Calculated properties

NaGdSe2 (R-3m), (10-14) surface, ending in NaGdSe2 over NaGdSe2 | r²SCAN+rVV10 | isotropic part of the surface stress tensor (positive for tension) 0.6 N/m
rhombohedral K<sub>3</sub>Mn<sub>2</sub>O<sub>8</sub>(01-12) surface (#166), O-terminated, with K beneath | r²SCAN | isotropic part of the surface stress tensor (positive for tension) 0.5 N/m
tetragonal SrPd<sub>2</sub>Si<sub>2</sub>(001) surface (#139), terminated by half a layer of Sr, with Si beneath | r²SCAN | isotropic part of the surface stress tensor (positive for tension) 0.5 N/m
monoclinic SrTi(PO<sub>4</sub>)<sub>2</sub>(001) surface (#12), terminated by half a layer of Sr, with O beneath | r²SCAN | isotropic part of the surface stress tensor (positive for tension) -1.0 N/m
vanadium aluminum carbide MAX phase(10-10) surface (#194), terminated by Al (out of V<sub>2</sub>Al), with 2 V (out of V<sub>2</sub>Al) and 2 C beneath | r²SCAN | isotropic part of the surface stress tensor (positive for tension) 1.4 N/m
rhombohedral HfNbC<sub>2</sub>(0001) surface (#166), terminated by half a layer of Hf, with C beneath | r²SCAN | isotropic part of the surface stress tensor (positive for tension) 1.6 N/m
NaSr2OsO6 (P21/c), (10-1) surface, ending in O over O and O | r²SCAN | isotropic part of the surface stress tensor (positive for tension) 0.0 N/m
tetragonal ScTi<sub>2</sub>Cu<sub>4</sub>(110) surface (#139), ScTi<sub>2</sub>Cu<sub>4</sub>-terminated, with ScTi<sub>2</sub>Cu<sub>4</sub> beneath | r²SCAN | isotropic part of the surface stress tensor (positive for tension) 1.7 N/m
tetragonal RbNa<sub>2</sub>NiO<sub>2</sub>(101) surface (#139), terminated by half a layer of Rb, with Na beneath | r²SCAN (remark: The ionisation energy lies outside the usual range, so it may be wrong) | isotropic part of the surface stress tensor (positive for tension) 0.7 N/m
orthorhombic Cs<sub>2</sub>MnSnTe<sub>4</sub>(011) surface (#70), Cs-terminated, with Te beneath | r²SCAN+rVV10 | isotropic part of the surface stress tensor (positive for tension) 0.1 N/m
charge-disproportionated calcium ferrate(IV), (010) surface plane, terminated by 2 O, with Ca beneath | r²SCAN | isotropic part of the surface stress tensor (positive for tension) 1.2 N/m
Sr3Cd8Ge4 (I4/mmm), (101) surface, ending in half a plane of Sr over Cd and Cd | r²SCAN | isotropic part of the surface stress tensor (positive for tension) 0.6 N/m
rhombohedral SrRu<sub>2</sub>O<sub>8</sub>(10-11) surface (#148), O-terminated, with RuO beneath | r²SCAN | isotropic part of the surface stress tensor (positive for tension) 0.0 N/m
TiP-type zirconium monoarsenide(10-11) surface, terminated by half a layer of As, with As and Zr beneath | r²SCAN | isotropic part of the surface stress tensor (positive for tension) 0.9 N/m
pyrite-type GeN<sub>2</sub>(110) surface, N-terminated, with Ge<sub>2</sub>N<sub>2</sub> beneath | r²SCAN | isotropic part of the surface stress tensor (positive for tension) -3.1 N/m
trigonal BaSrGa<sub>2</sub>Si<sub>2</sub>(10-10) surface (#164), terminated by Ga (out of GaSi), with Si (out of GaSi) and BaSr beneath | r²SCAN | isotropic part of the surface stress tensor (positive for tension) 1.1 N/m